Computed values

Q: What does DFT (r2SCAN) give for FeY2C4 (Ibam)?
A: The average QTAIM charge of Y is 1.90 e, the average QTAIM charge of Fe is 0.61 e and the average QTAIM charge of C is -1.10 e.

Q: What does DFT (r2SCAN) give for Rh3Mg (Imm2)?
A: The average QTAIM charge of Mg is 1.60 e and the average QTAIM charge of Rh is -0.53 e.

Q: What does r2SCAN+rVV10 give for PuAc3K3Se8 (R-3m)?
A: The average QTAIM charge of K is 0.81 e, the average QTAIM charge of Ac is 2.01 e, the average QTAIM charge of Pu is 1.86 e and the average QTAIM charge of Se is -1.29 e.

Q: What does DFT (r2SCAN) give for VIrPdO6 (P-31c)?
A: The average QTAIM charge of Pd is 1.50 e, the average QTAIM charge of Ir is 1.83 e, the average QTAIM charge of V is 2.27 e and the average QTAIM charge of O is -0.93 e.

Q: What does r2SCAN+rVV10 give for C4H4N8O2 (P21/c)?
A: The average QTAIM charge of C is 1.52 e, the average QTAIM charge of H is 0.37 e, the average QTAIM charge of O is -1.24 e and the average QTAIM charge of N is -0.63 e.

Q: What does DFT (r2SCAN) give for Sc2La (P-3m1)?
A: The average QTAIM charge of La is -0.21 e.

Task: estimate the DFT (r2SCAN) result for CuMnYGe2 (I-4m2).
Answer: average QTAIM charge of Y 1.70 e, average QTAIM charge of Mn 0.48 e, average QTAIM charge of Cu -0.22 e and average QTAIM charge of Ge -0.98 e

Q: What does r2SCAN+rVV10 give for Sr4GeP4 (P-43n)?
A: The average QTAIM charge of Sr is 1.44 e, the average QTAIM charge of Ge is 0.51 e and the average QTAIM charge of P is -1.57 e.